Computed values

Sc3TaO7 (space group No. 63) by r2SCAN shifted to the HSE06 gap → threshold energy for direct absorption of 1 per micrometer 5.17 eV, calculated E_onset − Eg 0.44 eV, threshold energy for direct absorption of 10 per micrometer 5.44 eV, coefficient of direct absorption for 589 nm light 0.00 per μm, ideal solar conversion efficiency of a 0.5 micron thick PV cell without phonon-assisted absorption 0.0 %
Rb3Hg2F7 (space group No. 139) by r2SCAN shifted to the HSE06 gap → threshold energy for direct absorption of 1 per micrometer 4.82 eV, calculated E_onset − Eg 1.80 eV, threshold energy for direct absorption of 10 per micrometer 5.14 eV, coefficient of direct absorption for 589 nm light 0.00 per μm, ideal solar conversion efficiency of a 0.5 micron thick PV cell without phonon-assisted absorption 0.0 %